Computed values

Calculations on Be diffusion along the Σ5 (310)[001] symmetric tilt grain boundary in fcc Rh with RPBE (remark: the same calculation in r2SCAN missed its lab check) yield a substitutional beryllium energy relative to the most stable beryllium state there of 0.46 eV, a ΔE(Be_Rh–V_Rh) vs. the lowest-energy Be configuration there of 1.61 eV and an E(Be interstitial or interstitialcy) − E(most stable Be state there) of 0.00 eV.